{"compound": "Ti-Pd-Pt compound Ti6PdPt", "space_group": "#200", "system": "(110)-plane biaxial strain: +2.25%", "method": "PBEsol", "density of states within about 0.2 eV of the Fermi level [states/eV per atom]": 1.280, "energy relative to the unstrained cell [meV/atom]": 9.962, "mean in-plane stress, positive in tension [GPa]": 4.483}
{"compound": "HgMnSr2O2Se2", "space_group": "#8", "method": "r2SCAN", "volume [Å³/atom]": 22.4}